{"formula": "simple hexagonal Si", "experiment": "Si (Fd-3m): cohesive energy = 450 kJ/mol (heat of vaporisation); Si (cubic, Fd-3m): density = 2.33 g/cm³ (298 K)", "xc": "DFT (PBE)", "ρ [g/cm^3]": 3.09, "energy above the lowest-energy combination of other phases [meV/atom]": 305, "atomisation energy per atom [eV/atom]": 4.25, "N(EF) [per eV per atom]": 0.38}
{"formula": "KMnMoCl₆", "sg": "Pmc2₁, No. 26", "xc": "r²SCAN+U+rVV10", "ρ [g/cm^3]": 2.69, "energy above the lowest-energy combination of other phases [meV/atom]": 79}
{"formula": "brownmillerite-type Sr₂CoGaO₅", "xc": "DFT (r2SCAN)", "ρ [g/cm^3]": 5.39, "energy above the lowest-energy combination of other phases [meV/atom]": 29, "atomisation energy per atom [eV/atom]": 5.15, "N(EF) [per eV per atom]": 0.19}
{"formula": "KFe₄Pa₃O₁₂", "sg": "Amm2, No. 38", "xc": "r²SCAN+U", "ρ [g/cm^3]": 6.52, "energy above the lowest-energy combination of other phases [meV/atom]": 39}
{"formula": "CuSi₂N₃", "sg": "Cmc2₁, No. 36", "xc": "DFT (r2SCAN)", "ρ [g/cm^3]": 4.52, "energy above the lowest-energy combination of other phases [meV/atom]": 136, "atomisation energy per atom [eV/atom]": 5.46}
{"formula": "MnFe₂Co₃", "sg": "Cmmm, No. 65", "xc": "DFT (r2SCAN)", "ρ [g/cm^3]": 8.26, "energy above the lowest-energy combination of other phases [meV/atom]": -5, "atomisation energy per atom [eV/atom]": 4.68, "N(EF) [per eV per atom]": 0.17}
{"formula": "NaSbSe₂", "sg": "P-1, No. 2", "experiment": "NaSbSe2 (β, NaCl type, high-temperature modification, Fm-3m): density = 4.68 g/cm³ (directly measured, not X-ray density)", "xc": "DFT (r2SCAN)", "ρ [g/cm^3]": 4.75, "energy above the lowest-energy combination of other phases [meV/atom]": 30, "atomisation energy per atom [eV/atom]": 2.90}
{"formula": "PH₄Cl", "sg": "P4/nmm, No. 129", "xc": "r²SCAN+D4", "ρ [g/cm^3]": 1.70, "energy above the lowest-energy combination of other phases [meV/atom]": -92}
{"formula": "D022 VPt3", "sg": "I4/mmm", "xc": "DFT (r2SCAN)", "ρ [g/cm^3]": 17.93, "energy above the lowest-energy combination of other phases [meV/atom]": -25, "atomisation energy per atom [eV/atom]": 5.95, "N(EF) [per eV per atom]": 0.72}
{"formula": "Sr₃Ge₂O₇", "sg": "I4/mmm, No. 139", "xc": "DFT (PBE)", "ρ [g/cm^3]": 5.72, "energy above the lowest-energy combination of other phases [meV/atom]": 115, "atomisation energy per atom [eV/atom]": 5.15}
{"formula": "CeCo₂Si₂", "sg": "I4/mmm, No. 139", "xc": "DFT (r2SCAN)", "ρ [g/cm^3]": 6.84, "energy above the lowest-energy combination of other phases [meV/atom]": -75, "atomisation energy per atom [eV/atom]": 5.25, "N(EF) [per eV per atom]": 0.86}
{"formula": "Li₅NI₂", "sg": "Immm, No. 71", "xc": "r²SCAN+rVV10", "ρ [g/cm^3]": 3.14, "energy above the lowest-energy combination of other phases [meV/atom]": -13, "atomisation energy per atom [eV/atom]": 2.92}
{"formula": "UOs₂Si₂", "sg": "I4/mmm, No. 139", "xc": "DFT (r2SCAN)", "ρ [g/cm^3]": 13.44, "atomisation energy per atom [eV/atom]": 6.89, "N(EF) [per eV per atom]": 0.605}
{"formula": "La₂Ir₅PbB₂", "sg": "P4/mbm, No. 127", "xc": "DFT (r2SCAN)", "ρ [g/cm^3]": 14.75, "energy above the lowest-energy combination of other phases [meV/atom]": 217, "atomisation energy per atom [eV/atom]": 6.35, "N(EF) [per eV per atom]": 0.28}
{"formula": "Co₃AuN", "sg": "Pm-3m, No. 221", "xc": "DFT (PBE)", "ρ [g/cm^3]": 11.43, "energy above the lowest-energy combination of other phases [meV/atom]": 44, "atomisation energy per atom [eV/atom]": 4.63, "N(EF) [per eV per atom]": 0.89}
{"formula": "Ba₂Mn₂O₅", "sg": "Cmcm, No. 63", "xc": "r²SCAN+U", "ρ [g/cm^3]": 5.83, "energy above the lowest-energy combination of other phases [meV/atom]": 19}